First-principles data

* a-GaZnO (Ga:Zn = 1:5), Zn atom (bonded to 5 O; 3.42 Å from the defect) at interstitial H (charge +1; as a hydroxyl; nearest metals Zn at 2.5 Å, Zn at 2.5 Å, Zn at 2.6 Å, Zn at 2.8 Å and Zn at 2.9 Å): r2SCAN (remark: such values missed their lab check; a learned potential made the glass; includes a lasting rearrangement of the glass; the sign means little, as η is near 1) nuclear quadrupole coupling constant C_Q of ⁶⁷Zn -24.0 MHz, asymmetry parameter η of the electric field gradient tensor 0.95
* monoclinic (P21/c) Hf0.5Zr0.5O2 with Sc on 12.5% of the cation sites and W on 6.25% of the cation sites, stress-free, one quasi-random Hf13Zr13Sc4W2O64 cell: r2SCAN+rVV10 average Bader charge of Sc 2.13 e, average Bader charge of Hf 2.72 e, average Bader charge of Zr 2.68 e, average Bader charge of W 3.13 e, average Bader charge of O -1.33 e